| Compound | Symmetry | Case | Functional | Result | expt. |
|---|---|---|---|---|---|
| monoclinic silicon(IV) oxide (SiO2) | C2, monoclinic | at 5 GPa | RPBE | theoretical VBM–CBM gap 6.04 eV | SiO2 (phase not stated) at ambient pressure: band gap 9.0 eV (300 K) |
| Hf2ZrSiO8 | I-4m2 | -1.5% biaxial strain in the (001) plane | HSE06 | theoretical VBM–CBM gap 5.82 eV | - |
| trigonal NbSi5C6 | P3m1, trigonal | - | PET-OMat-S (machine-learned potential) | lowest zone-center optical phonon frequency (negative if imaginary) 84.03 cm^-1 | - |
| γ-indium(II) selenide | R3m, rhombohedral | +3% uniaxial strain along [0001], other dimensions held | optB88-vdW | elastic strain energy 2.434 meV per atom; σ (uniaxial, tension positive) 0.772 GPa | - |